We ran r²SCAN on Mg on Si's site in 3C-SiC (space group F-43m) (net spin 1 μB at charge -1 and 0 μB at charge -2) (remark: such energies were too low in their lab check) and found that its vertical emission energy for radiative capture of an electron by the defect in charge state -1 is 0.41 eV and its vertical optical transition energy for hole ionization at q = -1 is 1.31 eV.